Simulation summary

1. cubic IrAlGe (F-43m): r2SCAN magnetic moment 0.00 μB per atom
2. Ca3Ta2Nb2O8F2 (P21/m): r2SCAN magnetic moment 0.00 μB per atom
3. trigonal ZrNb2 (P-3m1): r2SCAN+D4 magnetic moment 0.00 μB per atom
4. TmPdGa2 (Cmcm): r2SCAN (remark: 4f moments left out) magnetic moment 0.00 μB per atom
5. orthorhombic Sm3Ni6Sb5 (Pmmn): r2SCAN+rVV10 (remark: 4f moments left out) magnetic moment 0.00 μB per atom
6. LiSn2N3 (Cmc21): r2SCAN magnetic moment 0.00 μB per atom
7. orthorhombic Be5Si2N6 (P21212): HSE06 magnetic moment 0.00 μB per atom
8. CuSi2BP4 (I-42m): HSE06+D3 magnetic moment 0.00 μB per atom
9. tetragonal Li3Bi2Te (P4/nmm): r2SCAN+rVV10 magnetic moment 0.00 μB per atom
10. orthorhombic Ti4AlSiN2 (Pmmn): r2SCAN magnetic moment 0.00 μB per atom
11. Na14Cu7Ti5Sn2O28 (P-1): r2SCAN+U (remark: the magnetic order is undecided) magnetic moment 0.12 μB per atom
12. monoclinic sodium nickelate (C2/m): r2SCAN+U (remark: the magnetic order is undecided) magnetic moment 0.08 μB per atom
13. Mg2GeO4 (Fd-3m): HSE06 magnetic moment 0.00 μB per atom
14. BeGa2GeN4 (I-4): r2SCAN+rVV10 magnetic moment 0.00 μB per atom
15. rhombohedral NaTa3Ir3CuSn2Sb2 (R3m): r2SCAN magnetic moment 0.00 μB per atom
16. cubic Fe5Co24 (I-43m): r2SCAN magnetic moment 2.00 μB per atom
17. tetragonal Zn4MoO5 (P42/mmc): r2SCAN+U magnetic moment 0.00 μB per atom
18. hexagonal LiAlSi7As2 (P63mc): r2SCAN magnetic moment 0.00 μB per atom
19. orthorhombic Rb2Li2Mg3H5F5 (Immm): r2SCAN+rVV10 magnetic moment 0.00 μB per atom
20. orthorhombic Zn4Sb2Te3 (P21212): r2SCAN+rVV10 magnetic moment 0.00 μB per atom
21. monoclinic Co3Ni7 (C2/m): r2SCAN magnetic moment 1.08 μB per atom
22. orthorhombic Cu5ZnPt2O8 (Immm): r2SCANh (remark: the magnetic order is undecided) magnetic moment 0.06 μB per atom
23. rhombohedral LaSm(BO3)2 (R-3): HSE06 (remark: 4f moments left out) magnetic moment 0.00 μB per atom
24. tetragonal GeSiSe4 (I-4): r2SCAN+rVV10 magnetic moment 0.00 μB per atom
25. tetragonal silicon diselenide (I-4): r2SCAN magnetic moment 0.00 μB per atom
26. rhombohedral ScInSe3 (R3m): HSE06 magnetic moment 0.00 μB per atom
27. hexagonal Ba3Pb2Si3O11 (P-6): r2SCAN magnetic moment 0.00 μB per atom
28. tetragonal TlYTe4 (P4/mcc): r2SCAN+rVV10 magnetic moment 0.00 μB per atom
29. tetragonal KLiMgSbP (P4/nmm): rev-vdW-DF2 magnetic moment 0.00 μB per atom
30. hexagonal caesium dichloroiodide (P63/mmc): HSE06+D3 magnetic moment 0.00 μB per atom
31. orthorhombic Cs2ZnSF2 (Pnma): HSE06 magnetic moment 0.00 μB per atom
32. monoclinic Hf5VC6 (C2/m): r2SCAN magnetic moment 0.00 μB per atom